{"formula": "ordered Hg0.5Cd0.5S0.75Te0.25", "sg": "Cm", "xc": "r2SCAN", "⟨d⟩ from the Cd site to its 4 NNs [Å]": 2.636}
{"formula": "ordered BeZn0.5Cd2.5S4", "sg": "C2", "xc": "HSE06", "⟨d⟩ from the Cd site to its 4 NNs [Å]": 2.540}